Simulation summary

| formula | symmetry | theory | volume [Å³/atom] |
|---|---|---|---|
| CeGa3B3 | R3m | MACE-MPA-0 (machine-learned potential) | 17.4 |